antimony tritelluride, Sb PKA, tetradymite, CN = 6 (Te), 140-atom cell, T = 0 K, r2SCAN+rVV10 cell parameters, knock-on direction ≈3° off [10-10] and 42° off the line to a bonded neighbour, straight path missing the Te atom 2.4 Å ahead by 2.1 Å, E_PKA = 9.95 eV, single trajectory | r2SCAN molecular dynamics | distance between the recoiling atom and its original site 77.86 fs into the recoil: 2.39 Å | distance between the recoiling atom and its original site 119.68 fs into the recoil: 3.05 Å | distance between the recoiling atom and its original site 170.38 fs into the recoil: 3.15 Å | distance between the recoiling atom and its original site 260.38 fs into the recoil: 3.29 Å | distance between the recoiling atom and its original site 387.88 fs into the recoil: 3.63 Å | distance between the recoiling atom and its original site 575.38 fs into the recoil: 2.98 Å
tungsten diselenide, Se PKA, 2H phase, one run with a 51.4 eV PKA bonded to 3 W atoms, 150-atom cell at 0 K, r2SCAN+rVV10 lattice constants, PKA launched ~3° off [10-10] and 65° from the vector to a bonded neighbour, aimed 1.5 Å wide of the W atom 3.9 Å in front | r2SCAN molecular dynamics | distance between the recoiling atom and its original site 6.06 fs into the recoil: 0.67 Å | distance between the recoiling atom and its original site 8.12 fs into the recoil: 0.90 Å | distance between the recoiling atom and its original site 12.34 fs into the recoil: 1.35 Å | distance between the recoiling atom and its original site 19.1 fs into the recoil: 2.01 Å | distance between the recoiling atom and its original site 27.01 fs into the recoil: 2.68 Å | distance between the recoiling atom and its original site 41.42 fs into the recoil: 3.63 Å